crystal, system, theory, remark, log10 of the Cu(111)/SiOCH uptake rate ratio at 250 °C
"bare Cu(111) versus methylated amorphous SiO2 (a model of SiOCH), with 2.8 Si-CH3 and 1.4 OH per nm²", "initial uptake of bis(ethylcyclopentadienyl)ruthenium after the inhibitor hexanethiol (100 Pa; a full layer wherever it stays), precursor at 10 Pa", transition-state theory on rev-vdW-DF2//r2SCAN+rVV10 (no better than guessing on published processes), "this method missed its lab check on sticking probabilities; first steps on ideal surfaces, not a film's selectivity; one patch of a glass that a learned potential made; the slab may have a lower form; this approach missed its lab check on selectivity; uptake on Cu(111) is rough; uptake on SiOCH may be too high", -40.3